Simulation summary

1. clean anatase TiO₂(101), surface Ti atom (bonded to H and 5 O; 0.7 Å below the adsorbate-free surface's top heavy atom) beside the adsorbed product of the step SiH3* → SiH2* + H* (earlier: SiH3(NiPr2) dissociates at its bond to NiPr2), adsorbate coverage of 0.86 per nm²: r2SCAN ΔSCF on r2SCAN+rVV10 geometries (remark: its lab check passed, but had no case like this; the product may have lower forms; less sure for a transition metal in a compound) Ti 2p3/2 CLS in the initial-state approximation, relative to the substrate peak -0.73 eV
2. pristine (-111) facet of m-HfO₂, Ti atom (in Cl3Ti; bonded to 3 Cl, and to 2 O of the surface) of the adsorbed product of the step TiCl3* → TiCl2* + Cl* (earlier: TiCl4 dissociates at its bond to Cl), adsorbate coverage of 0.76 per nm²: r2SCAN ΔSCF on r2SCAN+rVV10 geometries (remark: not checked against measurements; the product may have lower forms; less sure for a transition metal in a compound) Ti 2p3/2 initial-state shift vs. Ti bound to 4 Cl in TiCl₄(g) -0.57 eV